First-principles data

Compound, Case, Theory, Remark, Energy above the polar Pca2_1 film [meV per formula unit]
"ZrO2, o-phase, Pbca, antipolar", "polar-phase (001) in-plane lattice, ε_∥ = +3%, this phase in its lowest-energy epitaxial orientation", HSE06 on r²SCAN+rVV10 geometries, not checked against measurements, -7.1
tetragonal (P42/nmc) HfO2, "clamped to the polar phase's (101) plane at +2% biaxial strain, in its own lowest orientation", HSE06 on r²SCAN+rVV10 geometries, "the same calculation in r2SCAN+rVV10 missed its lab check; the tetragonal cell is distorted, and is tetragonal only on average", 58.4
antipolar orthorhombic (Pbca) ZrO2 with Ti on 6.25% of the cation sites, "clamped to the polar phase's (111) plane at +2% biaxial strain, in its own lowest orientation, one quasi-random Zr30Ti2O64 cell", r²SCAN, not checked against measurements, 21.6
"monoclinic Hf0.5Zr0.5O2, space group P21/c, with Ti substituted on 6.25% of the cation sublattice", "in-plane cell vectors of the polar phase's (111) plane scaled by +2% biaxial strain, own orientation of lowest energy, one special quasi-random Hf15Zr15Ti2O64 cell", DFT-LDA, not checked against measurements, -18.0
"Hf0.5Zr0.5O2 + 6.25 at.% Y (cation basis), orthorhombic Pbca, antipolar, with 1.56% of O sites empty to balance the dopant charge", "in-plane cell vectors of the polar phase's (001) plane scaled by +3% biaxial strain, own orientation of lowest energy, one special quasi-random Hf15Zr15Y2O63 cell", GGA-PBEsol, not checked against measurements, -24.5